Crystal	System	Functional	Remark	Intensity-weighted band centre (harmonic) [cm-1]	Harmonic band position after H → D exchange [cm-1]
hydroxylated α-cristobalite SiO2(101) (single silanols, 4.9 OH/nm²)	band of the rock of CH3 bonded to C (mixed with the C-C stretch of CH3 bonded to C; the 3rd highest in wavenumber of 5 such; 6 modes per cell) at the reacting site after the step O-H* + Hf(OiPr)4 → O-Hf(OiPr)3* + iPrOH, 1.6 nm² supercell	r2SCAN+rVV10	such values missed their lab check in r2SCAN+rVV10; the product may have lower forms	930	713